With optB88-vdW//r2SCAN+rVV10, we obtain for the reaction NH2* + ethanedithiol → C2H5S2* + NH3 (ethanedithiol = 1,2-ethanedithiol) on amorphous Si3N4 surface with 4.3 NH2 nm⁻² and 4.3 NH nm⁻² (1.16 nm² cell) (remark: not checked against measurements; its edge-sharing tetrahedra may be unusually reactive; one patch of a glass that a learned potential made; the slab has a lower form) an adsorbed-product state energy with respect to the isolated reactants of -0.83 eV and a ΔE_des (gaseous product) of 0.54 eV.
With r2SCAN+rVV10, we obtain for the reaction [C4H7O]* + HfCp2Me2 → Me* + [C4H7O]Hf(C5H5)2Me* (HfCp2Me2 = bis(cyclopentadienyl)dimethylhafnium) at a full inhibitor layer of butanal (bound by butanal → C4H7O* + ½ H2; 3.8 per nm²), less one molecule per cell, on bare Ru(0001) (1.57 nm² cell) (remark: not checked against measurements) an adsorbed-product state energy with respect to the isolated reactants of -1.77 eV.
Calculations on the reaction O-[C4H12NSi]* + Mo(NMe2)4 → O-Mo(NMe2)3* + [C4H12NSi]NMe2 (Mo(NMe2)4 = tetrakis(dimethylamido)molybdenum) at a full inhibitor layer of bis(dimethylamino)dimethylsilane (bound by SiMe2(NMe2)2 + H* → SiC4H12N* + C2H7N; 2.1 per nm²) on a-SiO2 with an OH site density of 4.1 sites/nm² (1.45 nm² cell) with ωB97M-V//r2SCAN+rVV10 (remark: not checked against measurements; one patch of a glass that a learned potential made; the slab has a lower form) yield a reaction energy between isolated reactants and isolated products of 0.31 eV.
With r2SCAN+rVV10, we obtain for the reaction O-H* + Ru(C6H6)(chd) → O-Ru(chd)(C6H6·H)* (Ru(C6H6)(chd) = (benzene)(1,3-cyclohexadiene)ruthenium) on TiN(111) with θ(O) = 1 at the next N sites and θ(H) = 1/3 on top of the O (0.93 nm² cell) (remark: not checked against measurements) an adsorbed-product state energy with respect to the isolated reactants of 0.70 eV.
Calculations on the reaction [C6H5N]H* + HfCl4 → [C6H5N]HfCl3* + HCl at a full inhibitor layer of aniline (bound by aniline + NH2* → C6H6N* + NH3; 3.8 per nm²), less one molecule per cell, on aminated m-HfO2(001) with 3.8 bridging NH2/nm² and 3.8 bridging OH/nm² (1.06 nm² cell) with optB88-vdW//r2SCAN+rVV10 (remark: not checked against measurements; the slab has a lower form) yield a reaction energy between isolated reactants and isolated products of -0.34 eV.
With r2SCAN+rVV10, we obtain for the reaction O-H* + Hf(NMe2)4 → O-Hf(NMe2)3* + HNMe2 (Hf(NMe2)4 = tetrakis(dimethylamido)hafnium) at a full inhibitor layer of 3-hexyne (bound by hexyne + H* → C6H11*; 2.7 per nm²), less one molecule per cell, on amorphous MoO3 with 4.1 OH per nm² (a model of molybdenum's native oxide) (1.46 nm² cell) (remark: not checked against measurements; a surface atom is drawn up, over an unknown barrier; one patch of a glass that a learned potential made) an adsorbed-product state energy with respect to the isolated reactants of -2.13 eV and a reaction energy between isolated reactants and isolated products of -1.35 eV.
With rev-vdW-DF2//r2SCAN+rVV10, we obtain for the reaction MoCl5 → MoCl4* + Cl* at a full inhibitor layer of (3-aminopropyl)triethoxysilane (bound by APTES → SiC7H18NO2* + C2H5O*; 1.3 per nm²), less one molecule per cell, on bare W(110) (1.48 nm² cell) (remark: not checked against measurements; other bonds change too) an adsorbed-product state energy with respect to the isolated reactants of -6.93 eV.
Calculations on the reaction Mn(EtCp)2 → C14H17Mn* + H* (by C-H scission; Mn(EtCp)2 = bis(ethylcyclopentadienyl)manganese) on bare Cu(111) (0.88 nm² cell) with rev-vdW-DF2//r2SCAN+rVV10 (remark: not checked against measurements; the gas's spin state is unsure) yield an adsorbed-product state energy with respect to the isolated reactants of -1.88 eV.